First-principles data

[TASK] RbAlP (C2/m, no. 12), uniaxial strain ∥ [010]: +1.6%, transverse dimensions constant: conduction-band effective mass = 0.57 m₀
[HSE] MoRu5 (Cmmm, no. 65), at a pressure of 6 GPa: computed energy band gap = 0.00 eV
[BEEF-vdW] Pb2Cd2SSe3 (Cm, no. 8), at a pressure of 4.5 GPa: m_h* (harmonic average over directions) = 0.462 m₀
[BEEF-vdW] Cs2AuI3Br2 (P-1, no. 2) (remark: doubtful: it includes the strain energy of another functional's geometry): formation enthalpy = -1.11 eV atom⁻¹
[r²SCAN] CuAg2O (C2/m, no. 12): formation enthalpy = -0.16 eV atom⁻¹
[PET-OMat-S (machine-learned potential)] SrLi2Y3S6 (C2/m, no. 12): formation enthalpy = -1.94 eV atom⁻¹
[r²SCAN] CaPdSn (P21/c): computed energy band gap = 0.00 eV
[GGA-PBEsol] Nb4B2GeSe (P-6m2, no. 187): formation enthalpy = -0.70 eV atom⁻¹
[HSE] Ge4SPoTe2 (Fmm2, no. 42), ε_biax = +2.4% in the (001) plane, all other strains zero: computed energy band gap = 0.55 eV
[HSE06+D3(BJ)] MoS2 (P-6m2): absorption edge at α = 10 μm⁻¹ = 2.272 eV, power reflection coefficient at 589 nm = 36.41 %, real part of the complex refractive index at 589 nm = 4.041, optical extinction coefficient at a wavelength of 589 nm = 0.093, real part of the complex refractive index at 193 nm = 2.270, optical extinction coefficient at a wavelength of 193 nm = 2.485; vs lab value: MoS2 (molybdenite, P63/mmc): refractive index 4.7 (at 589.3 nm)
[GGA-PBEsol] Ba4PbSeI2 (P2/m, no. 10), -3% (001) biaxial strain: E_strain = 8.132 meV per atom, mean biaxial stress (tension positive) = -1.044 GPa
[HSE] Al2TaNbO8 (P2): computed energy band gap = 4.86 eV
[GGA-PBEsol] Na2AgAuTe2 (Pmmn, no. 59): energy difference ΔE with respect to the P-6m2 ordered configuration = 3.840 meV per atom
[PBEsol+DMFT] TiTcNiAl (F-43m, no. 216): maximum dynamically screened moment of a d shell in the paramagnetic state = 0.058 Bohr magnetons, largest unscreened (instantaneous) d-shell local moment = 1.582 Bohr magnetons
[PET-OMat-S (machine-learned potential)] Ti3Ru (Fm-3m, no. 225): Voigt–Reuss–Hill shear modulus = 26.50 GPa, modulus of elasticity (Hill average) = 74.55 GPa, total energy with respect to the Immm structure = 120.8 meV per atom, Poisson's ratio (Voigt–Reuss–Hill average) = 0.407, longitudinal sound velocity v_l (polycrystalline) = 5.095 km/s, isotropic aggregate V_S = 2.020 km/s
[HSE06+D3(BJ)] HfSHCl (R3m, no. 160): volume per atom = 15.7 Å3/atom